Au2 Mo1 O6 Pt1 [Cmmm] by r2SCAN → formation energy -0.77 eV/atom
Y2Sc2ZrP3 [P-3m1] by r2SCAN+rVV10 → volume 22.9 Å³/atom